First-principles data

Within HSE06@PBE, Na2Zn2O3 in P21/c is found to have a computed bandgap of 2.8 eV.